Calculated properties

* amorphous Ga-Zn oxide (Ga:Zn = 1:2), O atom (bonded to 1 Ga and 3 Zn; 2.73 Å from the defect) at interstitial H (charge +1; as a hydroxyl; nearest metals Ga at 2.4 Å, Zn at 2.4 Å, Zn at 2.4 Å, Zn at 2.7 Å and Zn at 2.9 Å): r2SCAN (remark: such values missed their lab check; a learned potential made the glass; includes a lasting rearrangement of the glass) C_Q (e²qQ/h) of ¹⁷O 3.55 MHz, EFG asymmetry parameter η 0.81
* In-Ga-Zn oxide (amorphous, 2:2:1 metal atomic ratio), O atom (bonded to 3 In and 1 Ga at 2.09 to 2.29 Å), defect-free, quenched sample 5: HSE06 on r2SCAN geometries (remark: such values missed their lab check; a learned potential made the glass) C_Q (e²qQ/h) of ¹⁷O -2.23 MHz
* amorphous form of InGaZnO₄, O atom (bonded to 1 In and 2 Ga; to 1 In and 3 Ga without the defect; 1.78 Å from the defect) at an O vacancy (charge +2; the missing O was bonded to 2 Ga and 1 Zn; nearest metals Ga at 2.3 Å, Zn at 2.4 Å, Ga at 2.4 Å, Ga at 3.1 Å and In at 3.5 Å): r2SCAN (remark: such values missed their lab check; a learned potential made the glass) C_Q (e²qQ/h) of ¹⁷O -4.75 MHz, EFG asymmetry parameter η 0.86
* amorphous In-Ga-Zn oxide (In:Ga:Zn = 3:2:1), O atom (bonded to 2 In and 1 Ga; 3.06 Å from the defect) at an O vacancy holding one H (charge -1; as H on metal; the missing O was bonded to 2 In and 2 Ga; nearest metals Ga at 2.0 Å, In at 2.1 Å, In at 2.2 Å, Ga at 2.2 Å and In at 3.5 Å): LAK on r2SCAN geometries (remark: such values missed their lab check; a learned potential made the glass; metals trap two of the electrons, and in HSE06 such forms are almost never as stable as charge +1) C_Q (e²qQ/h) of ¹⁷O 5.12 MHz